DFT results

Ge (Fd-3m), Te replacing Ge at the 90° Lomer dislocation, Burgers vector 1/2⟨110⟩, line along ⟨110⟩, glide plane (001), core structure: 5/7 ring, one defect per 16.1 Å of line by r2SCAN meta-GGA (remark: the crystal between the cell's cores is strongly sheared) -> nearest-neighbor distance of Te at the dislocation core, charge state +1 2.76 angstrom, Löwdin charge on Te at the dislocation core in charge state +1 0.24 e, Hirshfeld magnetic moment of Te at the dislocation core in charge state +1 0.04 μB, separation between the most favourable binding site and the centre of the dislocation core in charge state +1 2.8 angstrom, excess Voronoi volume of its most stable site in the clean dislocation core, for charge state +1 22.3 %